First-principles data

At the GGA-PBEsol level, V_S× (site 1 of 2) in Cd3SSe2 [Cm] (36-atom cell, μi = μi(pure element)) shows an energy of formation of 2.77 eV.